First-principles data

α-quartz SiO2, (v_{O}–F_{O}) defect complex, net magnetization 1 μB (q = 0), 0 μB (q = -1), metastable geometry for q = -1
functional: DD-r2SCAN
ΔQ (0/-1): 2.63 amu^½ Å
largest atomic displacement between the 0 and -1 charge states: 0.33 Å

1L Ga2S2Se (α-In2Se3 prototype, bottom→top S-Ga-Se-Ga-S), polar start, lower cation fourfold and upper cation sixfold coordinated, relaxed
functional: r2SCAN+rVV10
remark: not checked against measurements
d(Ga–Se) for 4-fold coordinated Ga: 2.32 Å
d(Ga–S) for 4-fold coordinated Ga: 2.34 Å
d(Ga–S) for 6-fold coordinated Ga: 2.38 Å
d(Ga–Se) for 6-fold coordinated Ga: 2.67 Å

slab of Si(111) whose top-layer atoms are each capped with one H, etch step (*Si)3Si(CH3) + H2O(g) → (*Si)2Si(CH3)(OH) + *SiH (H2O breaking the Si-Si back bond), 1.15 nm² surface cell
functional: transition-state theory on r2SCAN+rVV10
remark: this method missed its lab check on barriers
log10 of the reaction rate per free site in s⁻¹ from the gas phase at 1 Torr and 25 °C: -30.2
log10 of the reaction rate per free site in s⁻¹ from the gas phase at 1 Torr and 250 °C: -16.4
log10 of the reaction rate per free site in s⁻¹ from the gas phase at 1 Torr and 600 °C: -8.9
log10 of the rate constant in s⁻¹ for passage from the adsorbed state through the TS at 25 °C: -24.4

cubic GaP, Cu_{Ga} center, charge state -1, total spin 1/2, approximate point group C1
functional: HSE06
spin population summed over all Cu atoms: 0.31 electrons
spin population summed over all Ga atoms: 0.09 electrons
spin population summed over all P atoms: 0.60 electrons